First-principles data

Compound	Space group	Theory	Remark	Excess enthalpy over a mechanical mixture of R-3m Pb2TeBr2 and R-3m Ca2TeBr2 [meV per atom]
Ca3PbTe2Br4	Pm, no. 6	HSE06	doubtful: it includes the strain energy of another functional's geometry	-4.343
CaPb3Te2Br4	Pm, no. 6	HSE06	doubtful: it includes the strain energy of another functional's geometry	-6.062